Computed values

Compound	Symmetry	Functional	Result
KNaSi2O5	P21/c	DFT (r2SCAN)	mean K on-site force constant 36 N/m; mean Na on-site force constant 61 N/m; mean Si on-site force constant 764 N/m; mean O on-site force constant 340 N/m
zirconium disulfide	Fd-3m	DFT (r2SCAN)	mean Zr on-site force constant 168 N/m; mean S on-site force constant 123 N/m
KNaS2O7	P-1	DFT (r2SCAN)	mean K on-site force constant 35 N/m; mean Na on-site force constant 55 N/m; mean S on-site force constant 1255 N/m; mean O on-site force constant 384 N/m
Mg3VO4	Cmmm	r2SCAN+U	mean Mg on-site force constant 182 N/m; mean V on-site force constant 269 N/m; mean O on-site force constant 197 N/m
lithium metaborate dihydrate	Pbca	DFT (r2SCAN)	mean Li on-site force constant 81 N/m; mean H on-site force constant 263 N/m; mean B on-site force constant 542 N/m; mean O on-site force constant 471 N/m
spinel ZnCr2S4	Fd-3m	DFT (r2SCAN)	mean Zn on-site force constant 103 N/m; mean Cr on-site force constant 204 N/m; mean S on-site force constant 159 N/m
ErMoO4Cl	C2/m	DFT (r2SCAN)	mean Er on-site force constant 189 N/m; mean Mo on-site force constant 972 N/m; mean O on-site force constant 265 N/m; mean Cl on-site force constant 72 N/m
C-type terbium(III) oxide	-	DFT (r2SCAN)	mean Tb on-site force constant 251 N/m; mean O on-site force constant 166 N/m